SrCa2Te3 in P-3m1 / mBJ / calculated band gap 2.22 eV
KLaHf2O6 in P4/mmm / SevenNet-0 (machine-learned potential) / softest optical mode frequency at q = 0 (negative if unstable) -53.03 1/cm
CaWO4 in P2/c, +0.8% biaxial strain in the (100) plane / HSE06+BSE / binding energy of the lowest zero-momentum exciton 1.365 eV / optical gap (lowest bright exciton) 4.250 eV / n_BSE(589 nm) 2.116; vs expt.: unstrained CaWO4 (scheelite, I41/a): refractive index = 1.918 (at 589 nm)
delafossite PdCoO2 in R-3m, +1.5% uniaxial strain along [1-100] / MACE-MPA-0 (machine-learned potential) / mean atomic volume 11.1 Å³/atom
MgCd2ZnTe4 in R3m / DFT-PBEsol / orientationally averaged effective hole mass (harmonic average) 0.200 m_e / polycrystalline shear modulus in the Voigt-Reuss-Hill approximation 14.72 GPa / isotropic Young's modulus in the Voigt–Reuss–Hill (VRH) scheme 39.47 GPa / single-crystal elastic constant C11 64.13 GPa / single-crystal elastic constant C12 30.71 GPa
Rb2PdF3Cl in Amm2 / DFT-PBEsol / polycrystalline shear modulus in the Voigt-Reuss-Hill approximation 10.19 GPa / isotropic Young's modulus in the Voigt–Reuss–Hill (VRH) scheme 25.82 GPa / Poisson's ratio (Voigt–Reuss–Hill average) 0.267 / polycrystalline longitudinal sound velocity 2.852 km s⁻¹ / transverse elastic wave velocity in the polycrystal 1.607 km s⁻¹
BaSrBi2O2S3 in Cm / MACE-MPA-0 (machine-learned potential) / mean atomic volume 24.7 Å³/atom
ordered In0.6Al0.4P0.6As0.4 in R3m / DFT-r2SCAN / formation energy -0.47 eV atom⁻¹